[DFT-PBEsol] tetragonal CaMg2Au2 intermetallic (I4/mmm): enthalpy of formation = -0.60 eV atom⁻¹
[DFT-PBEsol] Ti2VIr2CoAl2 (I222): enthalpy of formation = -0.69 eV atom⁻¹
[rev-vdW-DF2] monoclinic Zr5S4Se6 (C2/m): enthalpy of formation = -1.50 eV atom⁻¹
[DFT-r2SCAN] orthorhombic beryllium mercury lead selenide BeHgPbSe4 (Aem2): enthalpy of formation = -0.35 eV atom⁻¹
[r2SCAN-L] monoclinic Lu2Ge2Te7 (C2/m) (remark: doubtful: it includes the strain energy of another functional's geometry): enthalpy of formation = -0.46 eV atom⁻¹
[DFT-r2SCAN] orthorhombic CaFeOS (Cmc2_1): enthalpy of formation = -1.92 eV atom⁻¹
[PET-OMat-S (machine-learned potential)] tetragonal In3Ga2N4As (I-4m2): enthalpy of formation = -0.05 eV atom⁻¹
[DFT (LDA)] BaCo2Si (P63/mmc) (remark: doubtful: it includes the strain energy of another functional's geometry): enthalpy of formation = -0.29 eV atom⁻¹